DFT results

Calculations on H interstitial near the HfSiO4–Si(001) interface (0.6 Å into the Si from interface 1, the upper (001) face of Si against HfSiO4, bonded to 1 O at charge +1, bonded to 2 Hf at charge -1, Fermi level at the VBM of Si, against H2 molecules) with r2SCAN (remark: one site in one model; not checked against measurements) yield a ΔE_f, charge state 0 of 1.43 eV.
With optB88-vdW//rev-vdW-DF2, we obtain for Rh(CH2CHCHCH)* on Rh(100) (remark: the same calculation in rev-vdW-DF2 missed its lab check) a reaction energy of formation from solid rhodium, gaseous CH4 and gaseous H2 of 3.50 eV.
With rev-vdW-DF2, we obtain for Ni(PF3)* on Al-terminated NiAl(100) (remark: this method missed its lab check) a formation energy referenced to solid Ni and gas-phase HF, PH3 and H2 of -3.43 eV.
With HISS, we obtain for the O interstitial near the amorphous HfO2/monolayer MoS2 interface (3.7 Å into the amorphous HfO2 from interface 2, bonded to 1 Hf + 1 O at charge +1, bonded to 3 Hf at charge -2, Fermi level at the VBM of monolayer MoS2, against O2 molecules) (remark: one site in one model; not converged with the cell's size; its depth differs with its charge; not checked against measurements) a ΔE_f, charge state -1 of 2.94 eV.
With r2SCAN+rVV10//rev-vdW-DF2, we obtain for atomic H adsorbed on Ru(0001) precovered with 1.9 hfac per nm² (1.59 nm² cell, hfac: hexafluoroacetylacetonate) (remark: the same calculation in rev-vdW-DF2 missed its lab check on clean surfaces) a formation energy relative to H2(g) of -0.79 eV.
With HSE06, we obtain for interstitial H near the pseudomorphic In0.5Ga0.5P/GaAs(001) interface (5.3 Å into the In0.5Ga0.5P from interface 1, bonded to 1 P at charge +1, bonded to 1 Ga at charge -1, Fermi level at the VBM of GaAs, against H2 molecules) (remark: one site in one model; its depth differs with its charge; not checked against measurements) a ΔE_f, charge state +1 of 0.64 eV and a ΔE_f, charge state -1 of 2.35 eV.
With r2SCAN, we obtain for Ga on As's site near the interface of Al2O3 on In0.5Ga0.5As(110) (5.1 Å into the In0.5Ga0.5As from interface 1, the upper (110) face of In0.5Ga0.5As against Al2O3, at a site bonded to 2 Ga + 2 In, Fermi level at the VBM of In0.5Ga0.5As, against α-Ga and grey As) (remark: one site in one model; not checked against measurements) a ΔE_f, charge state +2 of 2.88 eV, a ΔE_f, charge state +1 of 2.45 eV, a ΔE_f, charge state 0 of 2.28 eV, a ΔE_f, charge state -1 of 2.37 eV and a ΔE_f, charge state -2 of 2.77 eV.
Calculations on amorphous gallium zinc oxide (Ga:Zn = 2:1 in atomic ratio) with interstitial chlorine (at a site where it rests at charge -1 as a chloride ion, with Cl bonded to Zn at 2.25 Å, Ga at 2.55 Å, Fermi level at the conduction band minimum, against ½Cl2) with HSE06 (relaxed in HSE06) (remark: a learned potential made the glass; not checked against measurements; one site in one model; includes a lasting rearrangement of the glass) yield a ΔE_f (charge -1) of -1.23 eV.
Calculations on In in place of Si near the interface of amorphous SiO2 atop amorphous InGaZnO4 in model 2 (3.0 Å into the amorphous SiO2 from interface 1, at a site bonded to 4 O, Fermi level at the VBM of amorphous InGaZnO4, against tetragonal In and Si) with HSE06 (remark: one site in one model; a hybrid's energy for a metal is a doubtful reference; not checked against measurements) yield a ΔE_f, charge state +1 of 6.62 eV, a ΔE_f, charge state 0 of 7.62 eV and a ΔE_f, charge state -1 of 8.48 eV.
Calculations on V_O near the interface of m-ZrO2 (001) over amorphous SiO2 (3.5 Å into the amorphous SiO2 from interface 2, at a site bonded to 2 Si, Fermi level at the VBM of monoclinic ZrO2, against O2 molecules) with HSE06 (remark: one site in one model; a nearby site is lower; a lower state of another sort isn't counted; includes a wider rearrangement of the stack; not checked against measurements) yield a ΔE_f, charge state +2 of 0.77 eV.
With r2SCAN, we obtain for W on Hf's site near the interface of amorphous HfO2 on amorphous SiO2 (0.3 Å into the amorphous HfO2 from interface 2, at a site bonded to 7 O, Fermi level at the VBM of amorphous HfO2, against bcc W and hcp Hf) (remark: one site in one model; not converged with the cell's size; not checked against measurements) a ΔE_f, charge state +2 of 1.87 eV and a ΔE_f, charge state +1 of 3.74 eV.
With optB88-vdW//rev-vdW-DF2, we obtain for Al(CH3)2Cp adsorbed on Al-terminated Ni2Al3(10-11) (remark: the same calculation in rev-vdW-DF2 missed its lab check; an adsorbate's ring lies on the surface, and has nearly left its metal) a formation energy (against Al(CH3)2Cp(g)) of -1.92 eV and a reaction energy of formation from solid aluminum, gaseous CH4 and gaseous H2 of 4.92 eV.